DFT results

When a surface O atom (bonded to 3 In, and to Hf of the adsorbate; 0.4 Å below the adsorbate-free surface's top heavy atom) beside intact adsorbed Hf(NMe2)4 on bare bixbyite In2O3(111) (coverage 0.56 per nm²) is calculated with r2SCAN+rVV10, the shortest O-In bond distance is 2.17 Å, the O-In bond length (max) is 2.24 Å and the substrate–adsorbate bond distance d(O–Hf) is 2.19 Å.
When Ru(Me-amd)2(CO)2 adsorbed on Ru(10-15) precovered with 5.9 Si per nm² (1.69 nm² cell, Me-amd: N,N'-dimethylacetamidinate) is calculated with rev-vdW-DF2 (remark: an adsorbed state may be short-lived), the Bader net charge Q_ads is -0.89 e, the work function shift upon adsorption is -1.17 eV and the ω_max of the adsorbate (harmonic) is 3059 cm-1.
We ran rev-vdW-DF2 on Si-terminated TaSi2(10-12) with subsurface interstitial F (weakest-bound of 5 F_ads per cell (4.9 nm⁻²) taken to its lowest-energy F_sub site ≤ 2.15 Å deep, the rest remaining F_ads) (remark: a host atom moved far off its site) and found that its magnitude of the largest host-atom displacement from all F in the simulation cell is 1.24 Å and its host-lattice strain energy per cell due to all F atoms is 2.19 eV.
When La on Zn's site in MgZn3Se4 (space group P-43m) (an ordered alloy, with the pure elements as reservoirs) is calculated with HSE06 (remark: a hybrid suits this metal reservoir poorly; not checked against measurements), the formation energy (EF = Eg/2) is -1.79 eV, the energetically most favorable charge state, Fermi level halfway between VBM and CBM is 1 e and the formation energy (charge +1, Fermi level at VBM) is -3.11 eV.
We ran r2SCAN on cleavage through a sheet of Se on Si sites in the (001) plane of MoSi2 (space group I4/mmm) (C11b structure, 2.44 Se per nm² or 1 per 4 primitive cells of the plane, neutral cell, cut between atomic planes 1.33 Å apart, with Si outermost on both sides) and found that its cleavage stress σ at an opening of 0.25 Å (unrelaxed) is 23.4 GPa, its cleavage stress σ at an opening of 0.45 Å (unrelaxed) is 29.2 GPa, its cleavage stress σ at an opening of 0.54 Å (unrelaxed) is 29.7 GPa, its cleavage stress σ at an opening of 0.65 Å (unrelaxed) is 28.9 GPa, its cleavage stress σ at an opening of 0.9 Å (unrelaxed) is 23.7 GPa and its cleavage stress σ at an opening of 1.4 Å (unrelaxed) is 13.3 GPa.
We ran r2SCAN+rVV10 on a C atom (bonded to 2 F, and to N and Ti of the surface) of intact adsorbed CF2 on clean TiN(100) surface (surface concentration Γ = 0.86 nm⁻²) and found that its interatomic distance between bonded C and F atoms is 1.45 Å, its carbon–nitrogen bond distance to the surface is 1.38 Å, its carbon–titanium bond distance to the surface is 2.12 Å and its vertical distance above the highest heavy atom of the adsorbate-free surface is 1.3 Å.
We ran DD-r2SCAN on the vacancy-Zr pair (v(Si)–Zr(Si)) in low quartz (SiO2) (total magnetic moment 1 μB for q = +1 and 0 μB for q = 0) and found that its ΔQ (+1/0) is 4.56 amu^½ Å and its maximum atomic displacement between charge states +1 and 0 is 0.29 Å.
We ran HSE06 on an O monovacancy near the interface of Al2O3-capped, In-terminated InP(001) (0.7 Å into the amorphous Al2O3 from interface 2, the lower cation-terminated (001) face of InP against Al2O3, at a site bonded to 2 Al + 1 In) (remark: one site in one model; this method missed its lab check) and found that its Fermi contact coupling of 27Al at the atom carrying the most spin, charge state +1 is 252.4 MHz.
When Re substituting for Mg in B1 MgO (total magnetic moment 2 μB for q = +1 and 1 μB for q = 0) is calculated with HSE06, the ΔQ (+1/0) is 1.08 amu^½ Å and the maximum atomic displacement between charge states +1 and 0 is 0.10 Å.
When the reaction SiHF2* → SiHF* + F* on Si-terminated Mo5Si3(110) is calculated with harmonic transition-state theory on optB88-vdW//rev-vdW-DF2 (remark: the same calculation in rev-vdW-DF2 missed its lab check on barriers), the log₁₀ of the forward rate constant kf (s⁻¹) at 200 °C is 1.6, the log₁₀ of the forward rate constant kf (s⁻¹) at 300 °C is 3.6, the log₁₀ of the forward rate constant kf (s⁻¹) at 400 °C is 5.0 and the log10 of the reverse rate constant in s⁻¹ at 300 °C, per site at unit coverages is 8.5.
We ran HSE06 ΔSCF on r2SCAN+rVV10 geometries on a surface F atom (bonded to Hf; 0.5 Å below the adsorbate-free surface's top heavy atom) beside intact adsorbed WF6 on fluorinated monoclinic HfO2(-111), with 18.3 F per nm² (coverage 0.76 per nm²) (remark: its lab check passed, but had no case like this; the surface is metastable, as it has a lower form; a bond of the surface opens) and found that its F 1s BE (vs. E_vac of the adsorbate-free surface, one-point calibration to experiment) is 691.20 eV.
We ran PBEsol on Ruddlesden-Popper Sr4Ti3O10 with 2 K for Sr and 2 Ta for Ti in 2 formula units (lowest arrangement found, stress-free, space group C2, the ideal Ruddlesden-Popper cell's axes a ≤ b) (remark: not checked against measurements; the Ruddlesden-Popper cell can't hold tilts that may lower it; includes local shifts around the defects) and found that its mean Ti polar displacement along the a axis is 0.000 Å, its b component of the average Ti polar displacement is 0.000 Å and its mean Ti polar displacement ⟨uc⟩ is 0.033 Å.
When Ir in an interstitial position in 4H-SiC (space group No. 186) (4H polytype, charge +2, spin 1/2, about Cs symmetry, nucleus: Si with 4 C at 1.86 to 1.88 Å, 4.03 Å from the atom with the most spin) is calculated with r2SCAN on HSE06 geometries (remark: this charge is never the stable one; sensitive to the k-mesh), the site spin magnetisation (Voronoi-cell integration) is 0.041 electrons.
When HfO2 in the monoclinic P21/c phase, Al substituting on 3.12% of cation sites and H on 1.56% of anion sites (fully relaxed, single Hf31AlO63H SQS) is calculated with PBEsol (remark: not checked against measurements), the energy referenced to the polar Pca21 structure is -54.8 meV per formula unit.
We ran r2SCAN+rVV10 on a C atom (bonded to 3 C) of intact adsorbed Pt(MeCp)Me3 on bare Si(100), with buckled dimers (p(2×2)) (coverage 0.85 per nm²) (remark: partly dissociated, with a bond stretched by over 18%; at best metastable, as a reacted form is lower) and found that its vertical distance above the highest heavy atom of the adsorbate-free surface is 3.3 Å.
When an N atom (bonded to 3 C, and to Si of the surface) of intact adsorbed NMe3 on bare NiSi(010), in the setting Pnma, whose b is the shortest axis (coverage 0.89 per nm²) is calculated with r2SCAN ΔSCF on r2SCAN+rVV10 geometries (remark: not checked against measurements; the thin slab distorts; the surface is metastable, as it has a lower form), the core-level N 1s binding-energy shift (relative to N bonded to 3 C in gaseous NMe3, after adding the adsorbate-free surface's work function) is 1.09 eV, the initial-state part of the N 1s shift (relative to N bonded to 3 C in gaseous NMe3, after adding the adsorbate-free surface's work function) is 3.74 eV and the final-state (screening) part of the N 1s shift (relative to N bonded to 3 C in gaseous NMe3, after adding the adsorbate-free surface's work function) is -2.65 eV.
When the Ge-Ca pair (Ge(Ga)–Ca(Ga)) in monoclinic Ga2O3 (charge +1, spin 1/2, on the Ga site with 4 O at a mean 1.84 Å and the Ga site with 6 O at a mean 2.00 Å, about C1 symmetry, nucleus: Ge with 4 O at 1.73 to 1.77 Å, part of the defect, 4.85 Å from the atom with the most spin) is calculated with DD-PBE0 on HSE06 geometries (remark: the isotropic part lacks core polarization), the isotropic ⁷³Ge hyperfine constant is 0.10 MHz and the ⁷³Ge dipolar hyperfine constant T (A∥ = a_iso + 2T) is -0.03 MHz.
When an O vacancy near the interface of orthorhombic HfO2(100) on amorphous SiO2 (5.7 Å into the orthorhombic HfO2 from interface 2, at a site bonded to 3 Hf) is calculated with HSE06 (remark: one site in one model), the net magnetic moment (spin only) in charge state +1 is 1 Bohr magnetons, the d(Hf–Hf), shortest across the vacancy in the +1 charge state is 3.62 Å and the largest local magnetic moment by Hirshfeld analysis, on Hf, charge state +1 is 0.28 Bohr magnetons.
We ran r2SCAN ΔSCF on HSE06 geometries on an O atom (bonded to 3 Ga at 1.89 to 1.93 Å; 3.0 Å from the defect's centre; 1.4 Å into the β-Ga2O3 from the interface) at interstitial H (charge -1; 1.1 Å into the β-Ga2O3 from the interface) in a stack of amorphous SiO2 on β-Ga2O3(-201) (remark: atoms' shifts narrowly missed their lab check; one small model of the interface; includes a wider rearrangement of the stack; a lower structure may be missing) and found that its O 1s binding-energy shift (ΔEB) with respect to the average line in the β-Ga2O3 without the defect is -1.23 eV.
When a Zn atom (neighbours O at 1.98, 1.99 and 2.08 Å; H at 1.62 Å; nearest metal Zn at 2.73 Å; 1.62 Å from the defect) at an O vacancy holding two H (charge 0; as two H on metals; the missing O was bonded to 2 In and 2 Zn; nearest metals Zn at 2.0 Å, In at 2.1 Å, Zn at 2.5 Å, In at 2.7 Å and In at 3.4 Å) in amorphous ternary oxide containing indium and zinc in a mole ratio of 1 to 1 is calculated with LAK ΔSCF on r2SCAN geometries (remark: not checked against measurements; a learned potential made the glass; the structure isn't a minimum in HSE06), the Zn 2p core-level shift (CLS) from the mean Zn binding energy in the pristine film is 0.16 eV.
When Os dissolved in cubic Al (space group No. 225) is calculated with RPBE on r2SCAN geometries (remark: the same calculation in r2SCAN missed its lab check on differences between solutes), the Q_vac (equilibrium, from the most stable site) is 2.55 eV.
When interstitial hydrogen near the GeO2/Ge(110) heterointerface (site in a-GeO2 at 1.8 Å from interface no. 2, coordinated by 1 O in the +1 state and by 1 O in the -1 state) is calculated with TASK (remark: one site in one model; the H stays a proton, with its electrons on the stack's own atoms; its depth differs with its charge; the same calculation in HSE06 missed its lab check), the effective correlation energy U_eff at charge state 0 is -0.26 eV.
When substitutional As on the Ga site near the interface of Al2O3 on cation-terminated In0.5Ga0.5As(001) (IF 1, upper cation-terminated (001) In0.5Ga0.5As face against Al2O3, depth 3.1 Å in In0.5Ga0.5As, NN: 4 As) is calculated with HSE06 (remark: one site in one model; the defect moves or rebonds away from this site; this method missed its lab check), the effective correlation energy U_eff at charge state +1 is 0.20 eV.
We ran r2SCAN on cubic CoAl (space group No. 221) (uniaxial strain εzz, z ⊥ (110), εxx = εyy = εxy = 0) (remark: run without spin, though a magnetic state lies lower at the highest stress) and found that its elastic strain energy per atom under a tensile strain of 1.2% is 1.8 meV/atom, its elastic strain energy per atom under a tensile strain of 3% is 11.5 meV/atom, its elastic strain energy per atom under a tensile strain of 6% is 43.9 meV/atom, its elastic strain energy per atom under a tensile strain of 9% is 92.7 meV/atom and its elastic strain energy per atom under a tensile strain of 12% is 154.2 meV/atom.
We ran rev-vdW-DF2 on O migration (inward) at ZrSi2(021) (Si termination) (axes c < a < b, the most weakly bound atom of an adsorbed layer of 4.9 O atoms/nm² (3 per cell), with the others left on the surface, from its most stable site up to 2.58 Å deep to that 2.58 to 5.16 Å deep) (remark: not checked against measurements) and found that its zero-point-exclusive overall barrier height is 1.25 eV, its ZPE(TS) − ZPE(IS) is -0.02 eV and its pre-exp. factor (300 °C) is 7.3e+12 s⁻¹.
When gaseous PtCl2(tmeda) (name: dichloro(tetramethylethylenediamine)platinum) is calculated with PBE0-D3(BJ)//ωB97X-D3(BJ) (remark: not checked against measurements), the vertical ionization potential is 7.53 eV, the adiabatic ionisation energy is 7.44 eV, the adiabatic electron affinity (anion is a weakly bound complex of fragments) is 0.59 eV and the E(neutral) − E(anion) at the optimised anion geometry (weakly bound fragments) is 3.73 eV.
When one H2 molecule on free-standing monolayer 1H-MoS2 with a hole of one ring (three Mo and three S columns) is calculated with r2SCAN+rVV10 (remark: r2SCAN+rVV10 missed its lab check on the few such cases measured; the empty sheet may be in a higher spin state; one such state, which may not be the lowest), the energy of the chemisorbed state relative to the free gas molecule is -0.69 eV.
When the Cl-Cl pair (Cl(O)–Cl(O)) in cuprite (Cu2O) (minimum-energy configuration at every charge state) is calculated with r2SCAN (remark: not checked against measurements), the algebraically smallest eigenvalue of Pij, the elastic dipole tensor, in the 0 charge state (positive if the crystal expands) is -10.9 eV, the intermediate eigenvalue of the elastic dipole tensor in charge state 0 (positive for lattice expansion) is -7.3 eV and the P1 in the 0 charge state (elastic dipole principal values ordered P1 ≥ P2 ≥ P3, positive for dilatation of the crystal) is -4.2 eV.
We ran HSE06 on Si dangling-bond defect of the Si_2O≡Si type near the interface of Al2O3 on Si(001) (0.6 Å into the Si from interface 2, the lower (001) face of Si against Al2O3, total charge 0, reaction: Si-H + HF → Si-F + H2) (remark: one path at one site in one model; not checked against measurements) and found that its relative energy of the initial configuration (zero: neutral passivated defect alone + gaseous HF) is 0.19 eV, its product-state energy referenced to the isolated neutral passivated defect and gaseous HF is -0.86 eV and its reaction energy from isolated reactants to isolated products is -1.15 eV.
When a Ga atom (bonded to 5 O; 3.61 Å from the defect) at interstitial H (charge -1; as a hydroxyl; nearest metals Zn at 2.4 Å, Zn at 2.6 Å, Zn at 2.6 Å, Zn at 2.6 Å and Zn at 2.7 Å) in amorphous ternary oxide containing gallium and zinc in a mole ratio of 1 to 2 is calculated with r2SCAN (remark: not checked against measurements; a learned potential made the glass; metals trap two of the electrons, and in HSE06 such forms are almost never as stable as charge +1; includes a lasting rearrangement of the glass; without the cell's charged background, about 0.2 eV higher per unit of positive charge; with the core hole its sign may differ), the Ga 1s BE shift (initial state only) vs. mean Ga BE of the defect-free film is -0.11 eV and the initial-state ΔBE(Ga 1s) vs. the same atom without the defect is 0.07 eV.
When the etch step (*C)2(*CH)CH + HCl(g) → (*C)2(*CH)CCl + H2(g) (HCl replacing H) on diamond(100)-(2×1), with one H on each dimer atom (1.01 nm² cell) is calculated with transition-state theory on rev-vdW-DF2//r2SCAN+rVV10 (remark: r2SCAN+rVV10 missed its lab check on barriers), the log10 of the elementary-step rate per free surface site in s⁻¹ from the gas at p = 1 Torr and T = 25 °C is -42.8, the log10 of the elementary-step rate per free surface site in s⁻¹ from the gas at p = 1 Torr and T = 250 °C is -22.5, the log10 of the elementary-step rate per free surface site in s⁻¹ from the gas at p = 1 Torr and T = 600 °C is -11.4 and the log10 of the elementary-step rate constant in s⁻¹ from the adsorbed state at T = 25 °C is -36.4.
When the Li-Ge pair (Li(Ga)–Ge(Ga)) in wurtzite GaN (total magnetic moment 2 μB for q = +1 and 1 μB for q = 0) is calculated with HISS (remark: such values missed their lab check), the full width at half maximum of the emission band at 0 K for electron capture at charge +1 is 0.49 eV.